Simulation summary

## fluorite-type PtGa₂ (Fm3̄m), neutral missing Ga atom, 24-atom cell
DFT (PBE) results
remark: doubtful
average DOS within approximately ±0.4 eV of the Fermi level: 0.392 states/eV per atom

## ScInSi₂O₇ (C2), Zn at the In position, 1 in 4
r2SCAN+D3(BJ)-ATM results
net spin magnetic moment per cell: 1 Bohr magnetons
maximum local spin moment: 0.140 Bohr magnetons

## BaSr₂Sn₃O₉ (P3̄m1)
DFT (PBEsol) results
cell volume per atom: 14.2 Å^3/atom

## LiCuIn₂Te₄ (I4̄), neutral Li-on-Cu antisite defect, under +2% of biaxial strain in the (001) plane, 32-atom cell, from the pure elements
PET-MAD-S 1.6 (machine-learned potential) results
defect formation enthalpy ΔHf: -1.71 eV

## titanium monosilicide(010) (Cmmm), 10.5 Å film
DFT (PBE) results
work function Φ: 3.64 eV

## PtPdSi (I-4m2)
DFT-LDA results
average DOS within approximately ±0.2 eV of the Fermi level: 0.457 states/eV per atom
average Fermi velocity: 6.502 10⁵ m/s

## WMoGeSi₃(010) (Amm2), 6.8 Å film
PW91 results
work function Φ: 4.30 eV

## ZrTiSi₄ (Amm2), Ni at the Si position (site 4 of 4), 1 in 20
MACE-MPA-0 (machine-learned potential) results
substitution energy: 0.13 eV